| formula | symmetry | system | functional | remark | result |
|---|---|---|---|---|---|
| Ta2N (tantalum heminitride) | #162 | vacancy-mediated Si diffusion, substitutional on the Ta site, paired with V_Ta | optB86b-vdW on r²SCAN geometries | not checked against measurements; activation energies built on it missed their lab check | activation energy for migration in three dimensions 3.48 eV; energy of the highest solute–vacancy exchange transition state above the lowest-energy solute–vacancy pair 3.48 eV |
| diffusion of the Ti self-interstitial along the (011) twin boundary in C54 TiSi2 | - | axis convention a < b < c (shortest to longest) | RPBE | not checked against measurements; a path might leave an antisite behind | energy barrier to migration along [100] 2.15 eV; energy barrier to migration along [01-1] 0.99 eV; migration barrier along the easiest direction, referenced to bulk 0.04 eV; migration barrier in the easiest direction minus the bulk's, plus the segregation energy -1.55 eV |
| PtAl | #198 | vacancy on the Al sublattice (V_{Al}) | PBEsol | the same calculation in r2SCAN missed its lab check on diffusion in compounds | migration energy ΔEm 1.09 eV; diffusion activation energy Q, E_f + Em, stoichiometric composition at 300 °C 2.91 eV |
| W (wolfram) | - | F diffusing interstitially, path: the lowest for long-range travel | r²SCAN | - | migration energy ΔEm 0.37 eV |
| Hf (hafnium metal) | #194 | vacancy-mediated Co diffusion, substitutional on the Hf site, paired with V_Hf | PBEsol on r²SCAN geometries | not checked against measurements; a lower path may be missing; may be too low, as another hop didn't converge | in-plane migration barrier, (001) plane 0.80 eV; energy of the highest solute–vacancy exchange transition state above the lowest-energy solute–vacancy pair 0.80 eV |
| monoclinic zirconium oxide | - | La diffusing interstitially, path: the lowest for long-range travel along one line, charge +3 | HSE06 | not checked against measurements | migration energy ΔEm 2.07 eV |
| VSi2 (vanadium disilicide) | #180 | interstitial vanadium | r²SCAN | this method missed its lab check on diffusion in compounds | migration energy along the c axis 1.23 eV; Q∥c (formation plus migration), stoichiometric crystal at 300 °C 6.94 eV |
| Ti2AlC | #194 | vacancy-mediated Ru diffusion, substitutional on the Al site, paired with V_Al | RPBE on r²SCAN geometries | not checked against measurements; a lower path may be missing; activation energies built on it missed their lab check | in-plane migration barrier, (001) plane 0.84 eV; energy of the highest solute–vacancy exchange transition state above the lowest-energy solute–vacancy pair 0.43 eV |
| TaC (tantalum(IV) carbide) | #225 | vacancy-mediated Ni diffusion, substitutional on the Ta site, paired with V_Ta | r²SCAN | not checked against measurements; a lower path may be missing; activation energies built on it missed their lab check | activation energy for migration in three dimensions 3.99 eV; energy of the highest solute–vacancy exchange transition state above the lowest-energy solute–vacancy pair 0.70 eV |
| Rh (metallic rhodium) | #225 | vacancy-mediated Ir diffusion, substitutional on the Rh site, paired with V_Rh | PBEsol on r²SCAN geometries | not checked against measurements | activation energy for migration in three dimensions 2.48 eV; energy of the highest solute–vacancy exchange transition state above the lowest-energy solute–vacancy pair 2.48 eV; solute–vacancy binding enthalpy at 0 K (positive when the pair is bound) 0.04 eV |
| c-indium sesquioxide | - | Mn diffusing interstitially, path: the lowest for long-range travel, charge +3 | HSE06 | depends on the cell's size; not checked against measurements | migration energy ΔEm 0.71 eV |
| zinc-blende GaAs | F-43m | P migration by the interstitial mechanism, path: the lowest for long-range travel, charge -1 | r²SCAN | - | migration energy ΔEm 0.87 eV |
| TiC (titanium(IV) carbide) | #225 | Co diffusing interstitially | optB86b-vdW on r²SCAN geometries | not checked against measurements | activation energy for migration in three dimensions 0.84 eV; formation energy of the highest transition state for Co migration, referenced to bulk Co 6.41 eV |
| diffusion of the Al self-interstitial along the Σ3 (112)[1-10] symmetric tilt grain boundary in L12 Al3Sc | - | - | PBEsol | not checked against measurements | energy barrier to migration along [1-10] 0.67 eV; energy barrier to migration along [11-1] 0.99 eV; migration barrier along the easiest direction, referenced to bulk 0.63 eV; migration barrier in the easiest direction minus the bulk's, plus the segregation energy -1.56 eV |
| Mo2C | Pbcn | Cu migration by the vacancy mechanism, on Mo's site, paired with a vacancy of Mo, axes a < c < b | r²SCAN | not checked against measurements; activation energies built on it missed their lab check | activation energy for migration in the [001] direction 2.83 eV; in-plane (010) migration barrier, upper bound 2.84 eV; upper bound on the migration barrier for three-dimensional diffusion 2.93 eV; energy of the highest solute–vacancy exchange transition state above the lowest-energy solute–vacancy pair 1.00 eV |
| diffusion of the pair of substitutional S and a vacancy on Al sites along the Σ3 (111)[1-10] symmetric tilt grain boundary in CsCl-type IrAl | - | - | r²SCAN | not checked against measurements | energy barrier to migration along [1-10] 1.20 eV; energy barrier to migration along [11-2] 1.20 eV; migration barrier along the easiest direction, referenced to bulk -0.90 eV; migration barrier in the easiest direction minus the bulk's, plus the segregation energy -0.96 eV |
| TiAl3 | I4/mmm | Au migration by the vacancy mechanism, on Al's site, paired with a vacancy of Al | PBEsol on r²SCAN geometries | not checked against measurements; activation energies built on it missed their lab check | in-plane migration barrier, (001) plane 1.38 eV; upper bound on the migration barrier for three-dimensional diffusion 2.00 eV; energy of the highest solute–vacancy exchange transition state above the lowest-energy solute–vacancy pair 1.38 eV |
| diffusion of the Ni self-interstitial along the (110) twin boundary in MnP-type NiSi | - | - | PBEsol | not checked against measurements; a path might leave an antisite behind | energy barrier to migration along [1-10] 1.27 eV; migration barrier along the easiest direction, referenced to bulk -0.75 eV; migration barrier in the easiest direction minus the bulk's, plus the segregation energy -0.83 eV |
| TiAlN2 | #141 | vacancy-mediated Au diffusion, alloy with ordered site occupancy, diffusing atom at a N lattice site, forming a pair with a missing N atom | RPBE on r²SCAN geometries | not checked against measurements; activation energies built on it missed their lab check | in-plane migration barrier, (001) plane 3.33 eV; upper bound on the migration barrier for three-dimensional diffusion 3.60 eV; energy of the highest solute–vacancy exchange transition state above the lowest-energy solute–vacancy pair 1.87 eV |
| HfO2 | Pca21 | Sn migration by the interstitial mechanism, path: the lowest for long-range travel along one line, charge 0 | r²SCAN | not checked against measurements | migration energy ΔEm 1.52 eV |
| diffusion of the Si self-interstitial along the (112)[1-10] symmetric tilt grain boundary in C11b WSi2 | - | - | r²SCAN | not checked against measurements | energy barrier to migration along [1-10] 1.46 eV; energy barrier to migration along [11-1] 1.11 eV; migration barrier along the easiest direction, referenced to bulk 0.66 eV; migration barrier in the easiest direction minus the bulk's, plus the segregation energy -4.25 eV |
| WC (tungsten monocarbide) | #187 | Co diffusing interstitially | optB86b-vdW on r²SCAN geometries | not checked against measurements | in-plane migration barrier, (001) plane 3.09 eV; upper bound on the migration barrier for three-dimensional diffusion 5.37 eV; formation energy of the highest transition state for Co migration, referenced to bulk Co 8.63 eV |
| the Al vacancy on Al/Y-terminated C15 Al2Y(111) | - | ideal cut, lowest-energy termination | PBEsol | the same calculation in r2SCAN missed its lab check on pure metals' adatoms; a lower path may exist; a lower form of the defect may exist; this ideal face wouldn't be stable in equilibrium | migration activation energy 2.55 eV; Q (E_f + Em) for the stoichiometric crystal at 300 °C 3.84 eV |
| TiN (titanium(III) nitride) | - | In–vacancy pair moving on the Ti sublattice, path: the lowest for long-range travel | PBEsol | not checked against measurements | migration energy ΔEm 3.96 eV |